formula, case, method, remark, result
gas-phase formation of GeCl2F2 and HCl from GeCl3F and HF by protonolysis, -, r2SCAN-D4//ωB97X-D3(BJ), the same calculation in ωB97M-V missed its lab check on activation energies, singlet TS enthalpy relative to isolated reactants (T = 298 K) 77.8 kJ mol⁻¹
gas-phase formation of InH3 and CH4 from InH2(CH3) and H2 by protonolysis, -, ωB97M-V//ωB97X-D3(BJ), this method missed its lab check on activation energies, singlet TS enthalpy relative to isolated reactants (T = 298 K) 143.9 kJ mol⁻¹
gas-phase protolysis Ru(acac)3 + HI → Ru(acac)2I + Hacac, "Hacac: acetylacetone (enol), acac: acetylacetonate", r2SCAN-D4//ωB97X-D3(BJ), the same calculation in ωB97M-V missed its lab check on activation energies, enthalpy of the doublet transition state relative to the separated reactants at 298 K 54.2 kJ mol⁻¹
the gas-phase protolysis TiI4 + CH3C(O)OH → Ti(CH3C(O)O)I3 + HI, -, ωB97M-V//ωB97X-D3(BJ), this method missed its lab check on activation energies, singlet TS enthalpy relative to isolated reactants (T = 298 K) 14.8 kJ mol⁻¹
gas-phase formation of AlH(CH3)Br and CH4 from AlH(CH3)2 and HBr by protonolysis, -, ωB97M-V//ωB97X-D3(BJ), this method missed its lab check on activation energies, singlet TS enthalpy relative to isolated reactants (T = 298 K) 0.7 kJ mol⁻¹
gas-phase reaction WH2Cp2 + BCl3 → WHCp2Cl + BHCl2, -, r2SCAN-D4//ωB97X-D3(BJ), not checked against measurements, singlet TS enthalpy relative to isolated reactants (T = 298 K) 47.3 kJ mol⁻¹
Ti(CH3)Cl3 + SiH(CH3)3 → TiHCl3 + Si(CH3)4 (gas-phase ligand exchange), -, r2SCAN-D4//ωB97X-D3(BJ), not checked against measurements, singlet TS enthalpy relative to isolated reactants (T = 298 K) 109.6 kJ mol⁻¹
the gas-phase ligand exchange Ti(CH3)Cl3 + SiH3N(CH3)2 → Ti(N(CH3)2)Cl3 + SiH3CH3, -, PBE0-D3(BJ)//ωB97X-D3(BJ), not checked against measurements, singlet TS enthalpy relative to isolated reactants (T = 298 K) 47.0 kJ mol⁻¹